Computed values

Within DFT-r2SCAN, Eu2AuZn2Sb3 (space group P63/mmc) (at 0.5 GPa) is found to have a near-Fermi-level density of states (DOS, window half-width ≈ 0.4 eV) of 1.479 states/eV per atom, a near-EF spin polarization of 93.68 % and a largest single-site spin moment (m_max) of 6.522 μ_B.
C14 TaCr2 was studied in DFT-HSE06, where its near-Fermi-level density of states (DOS, window half-width ≈ 0.4 eV) equals 0.542 states/eV per atom.
SnPbSi4CGe5 (space group R3) (+2.4% biaxial strain in (0001), no Poisson relaxation) was studied in DFT-PBEsol, where its near-Fermi-level density of states (DOS, window half-width ≈ 0.4 eV) equals 0.211 states/eV per atom, its strain-induced change in total energy equals 11.60 meV atom⁻¹ and its direction-averaged in-plane stress σip (positive for tension) equals 3.599 GPa.
Within optB88-vdW, Ge5C (space group Fmmm) is found to have a near-Fermi-level density of states (DOS, window half-width ≈ 0.4 eV) of 0.167 states/eV per atom.
Within DFT-r2SCAN, CrAu5 (space group C2/m) (uniaxially strained by +1% along [001]) is found to have a near-Fermi-level density of states (DOS, window half-width ≈ 0.4 eV) of 0.341 states/eV per atom and a largest single-site spin moment (m_max) of 3.899 μ_B.
As8Te3 (space group R-3m) (pressure: 1 GPa) was studied in rev-vdW-DF2 (remark: doubtful: the k-mesh, or the interpolation on it, may be too coarse), where its near-Fermi-level density of states (DOS, window half-width ≈ 0.4 eV) equals 0.213 states/eV per atom.
CrPt2Cu (space group P4/mmm) was studied in DFT-PBEsol, where its near-Fermi-level density of states (DOS, window half-width ≈ 0.4 eV) equals 0.572 states/eV per atom, its modulus of rigidity (Hill average) equals 118.8 GPa, its isotropic Young's modulus in the Voigt–Reuss–Hill (VRH) scheme equals 304.2 GPa, its highest Gamma-point phonon wavenumber of the calculated cell equals 302.0 cm⁻¹, its largest single-site spin moment (m_max) equals 2.007 μ_B and its Poisson's ratio νH in the Hill approximation equals 0.280.
Pt6In8Si (space group R-3) was studied in DFT (LDA), where its near-Fermi-level density of states (DOS, window half-width ≈ 0.4 eV) equals 0.269 states/eV per atom.
Within DFT-r2SCAN, FeSb2O6 (space group P-31c) is found to have a near-Fermi-level density of states (DOS, window half-width ≈ 0.4 eV) of 0.280 states/eV per atom, a near-EF spin polarization of -82.48 % and a largest single-site spin moment (m_max) of 3.870 μ_B.
Within DFT (LDA), CrRh2In (space group I4/mmm) is found to have a near-Fermi-level density of states (DOS, window half-width ≈ 0.4 eV) of 0.912 states/eV per atom and a largest single-site spin moment (m_max) of 2.127 μ_B.
Hf11Ru (space group Immm) ((010)-plane biaxial strain: -3.6%) was studied in DFT-PBEsol, where its near-Fermi-level density of states (DOS, window half-width ≈ 0.4 eV) equals 1.074 states/eV per atom, its strain-induced change in total energy equals 16.35 meV atom⁻¹ and its direction-averaged in-plane stress σip (positive for tension) equals -3.376 GPa.
Y2V2O7 (space group Fd-3m) ((111)-plane biaxial strain: +1.5%) was studied in DFT-r2SCAN, where its near-Fermi-level density of states (DOS, window half-width ≈ 0.4 eV) equals 0.298 states/eV per atom, its near-EF spin polarization equals 99.92 %, its largest single-site spin moment (m_max) equals 1.083 μ_B, its strain-induced change in total energy equals -11.59 meV atom⁻¹ and its direction-averaged in-plane stress σip (positive for tension) equals 5.129 GPa.